Calculated properties

r²SCAN predicts that ScZr2Au3 (Cmmm) has a resistivity × MFP, worst axis of 28.2 ×10⁻¹⁶ Ω m² and a spin polarization P of the electric current of -7 %.